Crystal, Case, Method, Remark, Result
amorphous phase of In-Ga-Zn-O with 2:1:2 cation stoichiometry, "O atom (bonded to 1 In and 2 Zn; to 2 In and 2 Zn without the defect; 3.64 Å from the defect) at interstitial H (charge +1; as a hydroxyl; nearest metals In at 2.6 Å, In at 2.7 Å, Zn at 2.7 Å, Zn at 2.8 Å and Zn at 3.0 Å)", r²SCAN, "such values missed their lab check; a learned potential made the glass; the sign means little, as η is near 1", nuclear quadrupole coupling constant C_Q of ¹⁷O -4.53 MHz; electric-field-gradient (EFG) asymmetry η 0.95
a-InGaO (In:Ga = 1:1), "O atom (bonded to 1 In and 2 Ga; 3.76 Å from the defect) at an O vacancy holding one H (charge +1; as H on metal; the missing O was bonded to 1 In and 3 Ga; nearest metals Ga at 1.8 Å, In at 2.0 Å, Ga at 2.5 Å, Ga at 2.7 Å and Ga at 3.0 Å)", HSE06 on r2SCAN geometries, such values missed their lab check; a learned potential made the glass, nuclear quadrupole coupling constant C_Q of ¹⁷O 5.39 MHz
amorphous phase of In-Ga-Zn-O with 2:1:1 cation stoichiometry, "O atom (neighbours Ga at 1.83 Å (which has 4 O), Ga at 1.92 Å (4 O), Zn at 2.02 Å (4 O), Zn at 2.03 Å (4 O); 2.63 Å from the defect) at an O vacancy holding two H (charge 0; as two H on metals; the missing O was bonded to 2 Ga and 1 Zn; nearest metals Ga at 1.9 Å, Zn at 1.9 Å, Ga at 2.2 Å, Ga at 2.8 Å and In at 3.6 Å)", r²SCAN, such values missed their lab check; a learned potential made the glass; includes a lasting rearrangement of the glass, nuclear quadrupole coupling constant C_Q of ¹⁷O 2.29 MHz; electric-field-gradient (EFG) asymmetry η 0.83
amorphous InGaZnO4 of low density (4.75 g/cm³), "O atom (bonded to 2 In and 2 Zn; 3.85 Å from the defect) at interstitial H (charge -1; as H on metal; nearest metals Ga at 1.6 Å, In at 2.9 Å, Zn at 2.9 Å, In at 3.1 Å and Zn at 3.1 Å)", LAK on r2SCAN geometries, such values missed their lab check; a learned potential made the glass; the structure isn't a minimum in HSE06; usually not the lowest form at this charge; includes a lasting rearrangement of the glass, nuclear quadrupole coupling constant C_Q of ¹⁷O -2.88 MHz
amorphous phase of In-Ga-Zn-O with 1:2:1 cation stoichiometry, "O atom (bonded to 2 Ga and 2 Zn; 2.86 Å from the defect) at an O vacancy holding two H (charge +2; as one H on metal and a hydroxyl; the missing O was bonded to 1 In, 2 Ga and 1 Zn; nearest metals Ga at 1.7 Å, Ga at 2.2 Å, In at 2.4 Å, Zn at 2.5 Å and Zn at 3.6 Å)", r²SCAN, such values missed their lab check; a learned potential made the glass, nuclear quadrupole coupling constant C_Q of ¹⁷O 3.47 MHz; electric-field-gradient (EFG) asymmetry η 0.75
amorphous phase of In-Ga-Zn-O with 4:2:3 cation stoichiometry, "O atom (bonded to 1 In and 2 Zn at 1.93 to 2.06 Å), defect-free, quenched sample 1", LAK on r2SCAN geometries, such values missed their lab check; a learned potential made the glass, nuclear quadrupole coupling constant C_Q of ¹⁷O 5.29 MHz
amorphous In2O3, "O atom (bonded to 4 In; 3.58 Å from the defect) at interstitial H (charge -1; as a hydroxyl; nearest metals In at 2.7 Å, In at 2.9 Å, In at 2.9 Å, In at 3.0 Å and In at 3.2 Å)", r²SCAN, "such values missed their lab check; a learned potential made the glass; the structure isn't a minimum in HSE06; it may ionize in a larger cell; metals trap two of the electrons, and in HSE06 such forms are almost never as stable as charge +1; includes a lasting rearrangement of the glass", nuclear quadrupole coupling constant C_Q of ¹⁷O 2.90 MHz; electric-field-gradient (EFG) asymmetry η 0.75
amorphous phase of In-Ga-Zn-O with 3:1:2 cation stoichiometry, "O atom (bonded to 4 In; 2.93 Å from the defect) at an O vacancy holding one H (charge +1; as H on metal; the missing O was bonded to 3 In and 1 Zn; nearest metals Zn at 2.0 Å, In at 2.2 Å, In at 2.5 Å, In at 2.5 Å and In at 3.6 Å)", LAK on r2SCAN geometries, such values missed their lab check; a learned potential made the glass, nuclear quadrupole coupling constant C_Q of ¹⁷O 1.35 MHz
a-InZnO (In:Zn = 5:1), "O atom (bonded to 3 In; 2.67 Å from the defect) at interstitial H (charge -1; as H on metal; nearest metals In at 1.9 Å, In at 2.0 Å, In at 2.2 Å, In at 3.2 Å and Zn at 3.3 Å)", LAK on r2SCAN geometries, such values missed their lab check; a learned potential made the glass; usually not the lowest form at this charge, nuclear quadrupole coupling constant C_Q of ¹⁷O 4.56 MHz
a-InGaO (In:Ga = 3:1), "O atom (bonded to 4 In; 3.56 Å from the defect) at an O vacancy (charge +2; the missing O was bonded to 3 In; nearest metals In at 2.2 Å, In at 2.3 Å, In at 2.3 Å, In at 3.6 Å and In at 3.6 Å)", HSE06 on r2SCAN geometries, such values missed their lab check; a learned potential made the glass, nuclear quadrupole coupling constant C_Q of ¹⁷O -2.85 MHz
a-GaZnO (Ga:Zn = 1:1), "O atom (bonded to 1 Ga and 3 Zn; 2.91 Å from the defect) at an O vacancy (charge +2; the missing O was bonded to 2 Ga and 2 Zn; nearest metals Ga at 1.8 Å, Ga at 2.4 Å, Zn at 2.5 Å, Zn at 2.8 Å and Zn at 2.8 Å)", HSE06 on r2SCAN geometries, such values missed their lab check; a learned potential made the glass; includes a lasting rearrangement of the glass, nuclear quadrupole coupling constant C_Q of ¹⁷O -2.33 MHz
amorphous In-Ga-Zn oxide (In:Ga:Zn = 1:3:2), "O atom (bonded to 1 In, 1 Ga and 1 Zn; 2.99 Å from the defect) at an O vacancy (charge 0; the missing O was bonded to 2 In, 1 Ga and 1 Zn; nearest metals In at 1.4 Å, Ga at 1.6 Å, In at 2.5 Å, Zn at 2.6 Å and Ga at 3.7 Å)", LAK on r2SCAN geometries, such values missed their lab check; a learned potential made the glass, nuclear quadrupole coupling constant C_Q of ¹⁷O 5.00 MHz
Ga2O3 with an amorphous structure, "O atom (bonded to 3 Ga; 3.27 Å from the defect) (the higher in coupling of 2 such) at interstitial H (charge +1; as a hydroxyl; nearest metals Ga at 2.4 Å, Ga at 2.5 Å, Ga at 2.6 Å, Ga at 2.7 Å and Ga at 3.2 Å)", LAK on r2SCAN geometries, such values missed their lab check; a learned potential made the glass, nuclear quadrupole coupling constant C_Q of ¹⁷O 4.52 MHz
amorphous phase of In-Ga-Zn-O with 5:1:6 cation stoichiometry, "O atom (bonded to 2 In and 1 Zn at 1.95 to 2.14 Å), defect-free, quenched sample 2", r²SCAN, such values missed their lab check; a learned potential made the glass, nuclear quadrupole coupling constant C_Q of ¹⁷O 4.72 MHz; electric-field-gradient (EFG) asymmetry η 0.71
amorphous In-Ga-Zn oxide (In:Ga:Zn = 1:3:6), "O atom (bonded to 1 In and 3 Zn; 3.87 Å from the defect) at interstitial H (charge +1; as a hydroxyl; nearest metals Zn at 2.2 Å, Zn at 2.4 Å, Zn at 2.4 Å, Ga at 2.6 Å and Zn at 2.8 Å)", r²SCAN, such values missed their lab check; a learned potential made the glass; includes a lasting rearrangement of the glass, nuclear quadrupole coupling constant C_Q of ¹⁷O 2.70 MHz; electric-field-gradient (EFG) asymmetry η 0.56
amorphous phase of In-Ga-Zn-O with 5:1:3 cation stoichiometry, "O atom (bonded to 2 In, 1 Ga and 1 Zn; 3.47 Å from the defect) at an O vacancy holding one H (charge -1; as H on metal; the missing O was bonded to 2 In, 1 Ga and 1 Zn; nearest metals Ga at 2.0 Å, In at 2.2 Å, In at 2.2 Å, Zn at 2.3 Å and In at 3.4 Å)", r²SCAN, "such values missed their lab check; a learned potential made the glass; it may ionize in a larger cell; metals trap two of the electrons, and in HSE06 such forms are almost never as stable as charge +1", nuclear quadrupole coupling constant C_Q of ¹⁷O 3.46 MHz; electric-field-gradient (EFG) asymmetry η 0.46
a-InGaO (In:Ga = 1:2), "O atom (bonded to 1 In and 2 Ga at 1.81 to 2.05 Å), defect-free, quenched sample 1", r²SCAN, such values missed their lab check; a learned potential made the glass, nuclear quadrupole coupling constant C_Q of ¹⁷O 5.48 MHz; electric-field-gradient (EFG) asymmetry η 0.43
amorphous phase of In-Ga-Zn-O with 4:1:1 cation stoichiometry, "O atom (bonded to 2 In and 1 Ga; 3.31 Å from the defect) at interstitial H (charge -1; as H on metal; nearest metals In at 1.9 Å, In at 2.1 Å, In at 2.9 Å, In at 3.0 Å and Zn at 3.4 Å)", LAK on r2SCAN geometries, such values missed their lab check; a learned potential made the glass; usually not the lowest form at this charge, nuclear quadrupole coupling constant C_Q of ¹⁷O 4.71 MHz
amorphous phase of In-Ga-Zn-O with 1:1:2 cation stoichiometry, "O atom (bonded to 1 Ga and 3 Zn; 3.52 Å from the defect) at an O vacancy (charge +2; the missing O was bonded to 1 In, 1 Ga and 2 Zn; nearest metals Zn at 1.8 Å, In at 2.3 Å, Zn at 2.5 Å, Zn at 3.0 Å and Ga at 3.1 Å)", HSE06 on r2SCAN geometries, such values missed their lab check; a learned potential made the glass; includes a lasting rearrangement of the glass, nuclear quadrupole coupling constant C_Q of ¹⁷O -2.77 MHz
amorphous In-Ga oxide (In:Ga = 2:1), "O atom (bonded to 3 In; 2.56 Å from the defect) at an O vacancy holding two H (charge +2; as one H on metal and a hydroxyl; the missing O was bonded to 4 In; nearest metals In at 2.1 Å, In at 2.2 Å, In at 2.3 Å, In at 2.6 Å and In at 3.6 Å)", r²SCAN, such values missed their lab check; a learned potential made the glass, nuclear quadrupole coupling constant C_Q of ¹⁷O 5.57 MHz; electric-field-gradient (EFG) asymmetry η 0.35
a-InZnO (In:Zn = 2:1), "O atom (bonded to 3 In and 1 Zn; 3.58 Å from the defect) at an O vacancy (charge +2; the missing O was bonded to 3 In; nearest metals In at 2.1 Å, In at 2.6 Å, In at 3.4 Å, In at 3.5 Å and In at 3.5 Å)", r²SCAN, such values missed their lab check; a learned potential made the glass, nuclear quadrupole coupling constant C_Q of ¹⁷O 4.86 MHz; electric-field-gradient (EFG) asymmetry η 0.50
amorphous Ga-Zn oxide (Ga:Zn = 1:2), "O atom (bonded to 2 Ga and 1 Zn; 2.86 Å from the defect) at an O vacancy (charge +2; the missing O was bonded to 1 Ga and 3 Zn; nearest metals Ga at 2.1 Å, Zn at 2.2 Å, Zn at 2.4 Å, Zn at 3.1 Å and Zn at 3.1 Å)", HSE06 on r2SCAN geometries, such values missed their lab check; a learned potential made the glass, nuclear quadrupole coupling constant C_Q of ¹⁷O 5.79 MHz
a-GaZnO (Ga:Zn = 2:1), "O atom (neighbours Ga at 1.80 Å (which has 4 O), Zn at 1.90 Å (3 O), Zn at 1.93 Å (4 O); 2.47 Å from the defect) at interstitial H (charge -1; as H on metal; nearest metals Zn at 1.6 Å, Zn at 1.7 Å, Zn at 2.4 Å, Zn at 2.8 Å and Ga at 3.5 Å)", LAK on r2SCAN geometries, such values missed their lab check; a learned potential made the glass; usually not the lowest form at this charge; includes a lasting rearrangement of the glass, nuclear quadrupole coupling constant C_Q of ¹⁷O 4.18 MHz; electric-field-gradient (EFG) asymmetry η 0.54
amorphous In-Ga-Zn oxide (In:Ga:Zn = 1:1:4), "O atom (bonded to 1 Ga and 2 Zn; 2.91 Å from the defect) at an O vacancy holding one H (charge -1; as H on metal; the missing O was bonded to 4 Zn; nearest metals Zn at 1.1 Å, Zn at 1.6 Å, Zn at 2.2 Å, Zn at 3.2 Å and Zn at 3.3 Å)", LAK on r2SCAN geometries, "such values missed their lab check; a learned potential made the glass; metals trap two of the electrons, and in HSE06 such forms are almost never as stable as charge +1; includes a lasting rearrangement of the glass", nuclear quadrupole coupling constant C_Q of ¹⁷O -4.51 MHz